Calculated properties

PBEsol gives C in an interstitial position in W (space group Im-3m) (remark: not checked against measurements) a formation energy relative to that of C's most stable site of 0.00 eV.
PBE0-D3(BJ) predicts that the gas-phase reaction SiH2(NEt2)2 + NH3 → SiH2(NH2)(NEt2) + HNEt2 (remark: not checked against measurements; the barrier from the reactants' complex may be much higher) has an activation enthalpy at 298 K (one step, from separated reactants) of 99.2 kJ/mol and an activation entropy at 298 K and 1 bar (one step, from separated reactants) of -171 J/(mol K).
RPBE on rescaled r²SCAN geometries predicts that a free-standing (11-20) slab, 0.32 nm thick, of Pd2Si (space group P-62m) (5-atomic-layer slab with inequivalent surfaces, Pd termination on top, cleaved 0.44 Å above the next Pd layer) has a density of states at the Fermi level of 0.506 states/(eV atom).
optB88-vdW//rev-vdW-DF2 gives the reaction SiH4* → SiH3* + H* on Ru(0001) precovered with 1.9 acac per nm² (1.59 nm² cell, acac: acetylacetonate) (remark: the same calculation in rev-vdW-DF2 missed its lab check on clean surfaces' barriers; a bond is so stretched that an adsorbate may be little more than its pieces) a reverse activation barrier from the separately adsorbed products of 0.37 eV.